Simulation summary

Within r2SCAN, the (111) surface of LuGe2 (space group Cmcm) is found to have a surface formation energy of 0.9 J m⁻². The (130) surface of MAB phase Mo2AlB2 was studied in LDA, where its surface formation energy equals 2.8 J m⁻². Within r2SCAN, the (100) surface of Nb5Pd4Au6 (space group P42/n) is found to have a surface formation energy of 1.7 J m⁻². The (221) surface of La2GdHfO5N (space group Cmc21) was studied in r2SCAN, where its surface formation energy equals 1.1 J m⁻². Within PBEsol, the (001) surface of Ce2Mn2C3 (space group C2/m) (no spin) is found to have a surface formation energy of 1.4 J m⁻². Within r2SCAN, the (110) surface of ordered Lu6Zr5Ge0.5Si0.5O21 (space group Cm) is found to have a surface formation energy of 1.4 J m⁻². The (10-12) surface of KWO3 (space group P63/mmc) was studied in r2SCAN+rVV10, where its surface formation energy equals 1.3 J m⁻². The (0001) surface of WRu3 (space group P63/mmc) was studied in r2SCAN, where its surface formation energy equals 2.6 J m⁻². Within r2SCAN, the (113) surface of W3BeB3 (space group Cmcm) is found to have a surface formation energy of 2.6 J m⁻². Within r2SCAN, the (110) surface of Cd2PI (space group I-42d) is found to have a surface formation energy of 0.3 J m⁻². The (110) surface of La12IrIn4 (space group Im-3m) was studied in r2SCAN, where its surface formation energy equals 0.8 J m⁻². Within r2SCAN+rVV10, the (100) surface of ordered Mg0.5Cd0.5SnAs2 (space group I-4) is found to have a surface formation energy of 0.8 J m⁻². Within r2SCAN+rVV10, the (02-21) surface of Pt8Cu3Ag5 (space group R-3m) is found to have a surface formation energy of 1.9 J m⁻². The (210) surface of Be2PCl (space group Pna21) was studied in r2SCAN (remark: perhaps lowered by a distortion), where its surface formation energy equals 0.5 J m⁻². Within r2SCAN, the (12-30) surface of Nd3MgAlS7 (space group P63) is found to have a surface formation energy of 0.8 J m⁻². Within r2SCAN, the (121) surface of perovskite NdNiO3 (space group Pnma) is found to have a surface formation energy of 1.4 J m⁻². The (110) surface of Na3BN2 (space group P21/c) was studied in r2SCAN, where its surface formation energy equals 0.6 J m⁻². Within r2SCAN+U, the (111) surface of AlWO4 (space group P21/c) is found to have a surface formation energy of 1.1 J m⁻². Within r2SCAN, the (111) surface of NaSrCaSiO4F (space group Fmmm) is found to have a surface formation energy of 0.9 J m⁻². Within r2SCAN, the (110) surface of RbBa7Sc4Nb4O24 (space group Cm) is found to have a surface formation energy of 1.0 J m⁻². The (010) surface of LuY4Co4Al3 (space group Pmc21) was studied in r2SCAN, where its surface formation energy equals 1.1 J m⁻². Within r2SCAN, the (001) surface of Li16Ca8Si7O28(O2)2 (space group I-42m) is found to have a surface formation energy of 0.9 J m⁻². Within r2SCAN, the (22-1) surface of LiRhSi2O6 (space group C2/c) (remark: perhaps lowered by a distortion) is found to have a surface formation energy of 1.5 J m⁻². Within r2SCAN, the (111) surface of Li3Zn4AsS8 (space group P-4) is found to have a surface formation energy of 0.4 J m⁻².